Computed values

α-aluminum oxide in R-3c, Mo substitutional on Al (Mo_Al), net spin moment: 2 μB for charge +1, 3 μB for charge 0 | DD-r²SCAN (remark: such barriers missed their lab check, and real ones can be far lower) | ΔEb for hole capture, q = 0 (classical, from potential energy curves along the configuration coordinate) 2.20 eV | Eb (Marcus), hole capture, q = 0 2.01 eV